{"compound": "P-3m1 Sb2Te(0001) on C2/m TaSb2(20-1)", "method": "r²SCAN+rVV10", "work of separation [J/m^2]": 0.510, "shortest interatomic distance across the interface [Å]": 3.10, "contact potential difference V_CPD [eV]": -0.821}
{"compound": "Fm-3m Al(100) on R-3m CsICl2(12-32)", "method": "r²SCAN+rVV10", "remark": "this method failed a lab check: work of separation", "work of separation [J/m^2]": 0.875}
{"compound": "Al0.9375Ga0.0625As0.625Sb0.375/Al0.9375Ga0.0625Sb on In0.6875Ga0.3125As(001)", "method": "HSE06 + SOC", "band offset CBM(Al0.9375Ga0.0625Sb) − CBM(Al0.9375Ga0.0625As0.625Sb0.375) [eV]": 0.178, "band offset VBM(Al0.9375Ga0.0625As0.625Sb0.375) − VBM(Al0.9375Ga0.0625Sb) [eV]": -0.493, "theoretical E_g(Al0.9375Ga0.0625As0.625Sb0.375) [eV]": 1.48, "theoretical E_g(Al0.9375Ga0.0625Sb) [eV]": 1.16}
{"compound": "tetragonal MgF2 (101)/tetragonal GeO2 (100) heterointerface", "method": "r²SCAN+rVV10 with HSE06 band edges", "band offset VBM(MgF2) − VBM(GeO2) [eV]": -2.79, "band offset CBM(MgF2) − CBM(GeO2) [eV]": 3.09}
{"compound": "delafossite PtCoO2 (0001) on HfO2 (011) (Pbca)", "method": "r²SCAN+rVV10", "remark": "this method failed a lab check: work of separation", "work of separation [J/m^2]": 2.79}
{"compound": "fcc Ag (111) on β-TeO3 (01-12), coincidence cell 4", "method": "r²SCAN+rVV10", "remark": "this method failed a lab check: work of separation", "work of separation [J/m^2]": 2.44}
{"compound": "orthorhombic RuSb2 (101)/orthorhombic Ag3PS4 (100) heterointerface", "method": "r²SCAN+rVV10 with HSE06 band edges", "band offset VBM(RuSb2) − VBM(Ag3PS4) [eV]": 1.07, "band offset CBM(RuSb2) − CBM(Ag3PS4) [eV]": -0.708}
{"compound": "C15 NdPt2 (110) on a cubic CeO2 (110) substrate", "method": "r²SCAN+rVV10 with HSE06 band edges", "remark": "this method failed a lab check: a barrier's change between two metals on one substrate; 4f levels left out", "electron injection barrier [eV]": 0.717, "hole injection barrier [eV]": 2.76}
{"compound": "I-42d CuAlTe2(110) on P31c Ge3N4(10-10)", "method": "r²SCAN+rVV10 with HSE06 band edges", "band offset VBM(CuAlTe2) − VBM(Ge3N4) [eV]": 0.690, "band offset CBM(CuAlTe2) − CBM(Ge3N4) [eV]": -1.02}
{"compound": "ferroelectric orthorhombic ZrO2 (110) on rhombohedral KPrS2 (10-14)", "method": "r²SCAN+rVV10", "work of separation [J/m^2]": 0.951, "shortest interatomic distance across the interface [Å]": 2.30, "interface dipole potential [eV]": -0.382}
{"compound": "anti-Ruddlesden-Popper Ca4P2O (001)/cubic RuSi (100) heterointerface", "method": "r²SCAN+rVV10 with HSE06 band edges", "band offset VBM(Ca4P2O) − VBM(RuSi) [eV]": -0.974, "band offset CBM(Ca4P2O) − CBM(RuSi) [eV]": 0.365}
{"compound": "BiOCl on CdPSe3", "method": "r²SCAN+rVV10 with HSE06 band edges", "band offset CBM(BiOCl) − CBM(CdPSe3) [eV]": -0.835}